DFT results

formula & symmetry & method & CBM effective mass [mₑ] \\
\hline
NaCaP & F-43m & HSE06 & 0.59 \\
AsOI & P-1 & rVV10 & 0.45 \\